formula	symmetry	method	remark	ΔE<sub>f</sub> [eV/atom]
C<sub>8</sub>H<sub>10</sub>BrNO	#2	rVV10	-	-0.30
Co2AgCu	P4mm	PET-OMat-S (machine-learned potential)	-	0.19
NbScSrBaO<sub>6</sub>	#146	HSE06	-	-3.29
In<sub>3</sub>Ra<sub>2</sub>BaSi<sub>3</sub>H<sub>3</sub>	#146	PBEsol	-	-0.34
Pd<sub>2</sub>Ni<sub>3</sub>Co<sub>3</sub>	#47	PET-OMat-S (machine-learned potential)	-	0.05
Ga<sub>4</sub>CuIrBa<sub>2</sub>	#38	PBEsol	-	-0.42
SnIn<sub>3</sub>Ag<sub>12</sub>	#123	LDA	doubtful: it includes the strain energy of another functional's geometry	-0.01
Y<sub>3</sub>Te<sub>2</sub>S<sub>2</sub>	#12	PBEsol	-	-1.77
Pd<sub>3</sub>Se<sub>2</sub>	#63	PBEsol	-	-0.25
CuPt<sub>4</sub>Ni<sub>3</sub>	#123	r2SCAN+rVV10	-	-0.14
NbZr<sub>2</sub>HfS<sub>8</sub>	#21	PBEsol	-	-1.31
ScInO3	Pmn21	MACE-MPA-0+D3(BJ) (machine-learned potential)	-	-2.61
Cd<sub>3</sub>MgTeSe<sub>3</sub>	#160	r2SCAN	-	-0.86
Co<sub>4</sub>Pt<sub>3</sub>Ge<sub>4</sub>	#156	r2SCAN	-	-0.14
TiPt2Se5Te	P3m1	rVV10	-	-0.52
Ni<sub>2</sub>RhIr<sub>5</sub>Zr<sub>8</sub>	#8	r2SCAN	-	-0.83
SrLaInO4	I4mm	r2SCAN	-	-2.77
Ga<sub>2</sub>Pt<sub>2</sub>La	#129	HSE06	-	-1.13
Ga<sub>4</sub>PdCo<sub>2</sub>Ir	#5	PBEsol	-	-0.36
AlIr<sub>3</sub>	#140	r2SCAN	doubtful: it includes the strain energy of another functional's geometry	-0.42
AgHf<sub>2</sub>	#65	PBEsol	-	0.08
ordered InP<sub>0.25</sub>Sb<sub>0.75</sub>	#160	r2SCAN	-	-0.23
CaBa<sub>2</sub>NAs	#123	LDA	-	-1.14
AgZn2GaS4	Ama2	HSE06	-	-0.73